| crystal | symmetry | case | theory | remark | result |
|---|---|---|---|---|---|
| ordered AlTe0.5Se0.5 | #160 | - | PBE+D3 | - | hole effective mass (harmonic mean over directions) 0.382 m0 |
| Y6ScInN8 | #12 | ε_[100] = +1.5%, uniaxial | PBEsol | - | hole effective mass (harmonic mean over directions) 0.529 m0; strain energy per atom 2.795 meV/atom; stress along the uniaxial loading direction (positive for tension) 4.499 GPa |
| MgZnSe2 | R-3m | -2% uniaxial strain along [0001] | PBE | doubtful: the gap is so narrow that the bands may be inverted | hole effective mass (harmonic mean over directions) 0.550 m0 |
| KCdCO3F | #187 | - | r2SCAN | doubtful | hole effective mass (harmonic mean over directions) 5.737 m0 |
| WGeO4 | #52 | - | PBE | doubtful | hole effective mass (harmonic mean over directions) 2.981 m0 |
| Mg3S2Se | #187 | - | SCAN | - | hole effective mass (harmonic mean over directions) 0.543 m0 |
| Ti2N2O | #9 | -2.4% isotropic strain within the (001) plane | PBE | doubtful | hole effective mass (harmonic mean over directions) 1.193 m0 |
| GeC2O6 | #21 | - | WC | - | hole effective mass (harmonic mean over directions) 1.957 m0 |